DFT results

initially bare Si(100), with buckled dimers (p(2×2)), after adsorbing 1.7 I per nm², 1.18 nm² cell / r²SCAN+rVV10 / back bonds broken per computational cell 0